Simulation summary

Task: estimate the SevenNet-l3i5 (machine-learned potential) result for monoclinic BC2Fe3Sc6Zn3 (space group C2/m).
Answer: V/N 15.7 Å³/atom

Q: What does rev-vdW-DF2 give for monoclinic S2Se2TiZr (space group P2/m)?
A: The V/N is 22.0 Å³/atom.

Task: estimate the r²SCAN result for hexagonal AgCu7 (space group P-6m2).
Answer: V/N 12.3 Å³/atom

Q: What does PBEsol give for tetragonal Al4PdY5 (space group P4/mmm)?
A: The V/N is 22.3 Å³/atom.

Task: estimate the MACE-MPA-0 (machine-learned potential) result for orthorhombic Co2FeSb2Sc (space group Pmn2_1).
Answer: V/N 17.7 Å³/atom

Task: estimate the r2SCAN+D3(BJ) result for monoclinic Ge2PdPtS8 (space group C2/m).
Answer: V/N 19.1 Å³/atom

Q: What does MACE-MPA-0 (machine-learned potential) give for tetragonal Al2InY (space group P4/mmm)?
A: The V/N is 21.3 Å³/atom.

Task: estimate the r²SCAN result for hexagonal CaIrSn (space group P-62m).
Answer: V/N 21.4 Å³/atom

Task: estimate the r2SCAN+rVV10 result for tetragonal Co2Ti2Y (space group I4/mmm).
Answer: V/N 16.6 Å³/atom

Task: estimate the HSE06 result for monoclinic In3Ir4Sn3 (space group P2/m).
Answer: V/N 19.3 Å³/atom

Q: What does PBEsol give for monoclinic AlGa2Mn3 (space group P2/m)?
A: The V/N is 12.7 Å³/atom.

Q: What does WC give for tetragonal CaCl2Cs2I2 (space group I4/mmm)?
A: The V/N is 44.5 Å³/atom.